[PBE+D3] stishovite (SiO2), at 6 GPa: H − H(I4/mmm) = -259.8 meV/atom
[rSCAN] SrO2 (space group Cmmm), at 4 GPa (remark: doubtful: it includes the strain energy of another functional's geometry): H − H(I4/mmm) = 141.4 meV/atom
[PBE] Nb2S5 (space group Pbam), at 7.5 GPa (remark: doubtful: it includes the strain energy of another functional's geometry): H − H(I4/mmm) = -537.2 meV/atom
[r²SCAN] V2Se5 (space group Pbam), at 3 GPa (remark: doubtful: it includes the strain energy of another functional's geometry): H − H(I4/mmm) = -267.2 meV/atom